Simulation summary

Compound  Space group  Theory  Elastic stiffness coefficient c$_{44}$ [GPa]  Voigt-Reuss-Hill Poisson ratio ν$_{VRH}$  Longitudinal wave velocity of the polycrystalline aggregate [km s⁻¹]  v$_t$ (polycrystal) [km s⁻¹]  Debye temperature from elastic constants [K]
Ti$_8$CuPdZn$_2$  I4/mmm  PET-OMAD-S (machine-learned potential)  87.89  0.350  5.288  2.539  340.9
Ba$_2$SrZr$_2$TiO$_9$  P$\bar{3}$m1  SevenNet-0 (machine-learned potential)  91.29  0.262  6.933  3.935  535.8